Calculated properties

We ran r2SCAN on AgLa6Ru2 (C2/m) and found that its Re(ε) at 633 nm is 0.32 and its Im(ε) at 633 nm is 22.
When C2Nb4SZn (P-6m2) is calculated with r2SCAN, the Re(ε) at 633 nm is -3.7 and the Im(ε) at 633 nm is 16.
We ran r2SCAN on ThCr2Si2-type PrNi2As2 (I4/mmm) and found that its Re(ε) at 633 nm is -2.6 and its Im(ε) at 633 nm is 13.
We ran r2SCAN on IrCuIn4 (I4/mcm) and found that its Re(ε) at 633 nm is -6.9 and its Im(ε) at 633 nm is 13.
When MgPdPt4As (P4/mmm) is calculated with r2SCAN, the Re(ε) at 633 nm is 3.5 and the Im(ε) at 633 nm is 33.
We ran r2SCAN on GaGeIr2La (P4/nmm) and found that its Re(ε) at 633 nm is 4.5 and its Im(ε) at 633 nm is 15.
We ran r2SCAN on Ni8Si2Zn (Immm) and found that its Re(ε) at 633 nm is -11 and its Im(ε) at 633 nm is 19.
We ran r2SCAN on Au2BiGe (R-3m) and found that its Re(ε) at 633 nm is -23 and its Im(ε) at 633 nm is 23.
We ran r2SCAN on NbPt4 (Imma) and found that its Re(ε) at 633 nm is 10 and its Im(ε) at 633 nm is 40.
When Cu6GaZn5 (Cmmm) is calculated with r2SCAN, the Re(ε) at 633 nm is -8.7 and the Im(ε) at 633 nm is 4.4.
We ran r2SCAN on Sr2Cu3In (Fmmm) and found that its Re(ε) at 633 nm is -10 and its Im(ε) at 633 nm is 7.7.
We ran r2SCAN on Ag2CaSr5 (Immm) and found that its Re(ε) at 633 nm is -7.3 and its Im(ε) at 633 nm is 6.0.
When RuTiZr (Cmcm) is calculated with r2SCAN, the Re(ε) at 633 nm is 2.0 and the Im(ε) at 633 nm is 28.
When AgBiCa2 (P4/mmm) is calculated with r2SCAN+rVV10, the Re(ε) at 633 nm is -1.4 and the Im(ε) at 633 nm is 11.
When As2SbSr2 (P4/mbm) is calculated with r2SCAN+rVV10, the Re(ε) at 633 nm is -2.3 and the Im(ε) at 633 nm is 15.
When Eu2IP (R-3m) is calculated with r2SCAN+rVV10, the Re(ε) at 633 nm is 6.5 and the Im(ε) at 633 nm is 2.4.